{"compound": "Sn2S3Se", "system": "sheet", "method": "DFT-HSE06", "calculated widest DOS gap near the Fermi level EF [eV]": 2.084, "calculated highest occupied to lowest unoccupied eigenvalue gap [eV]": 2.084}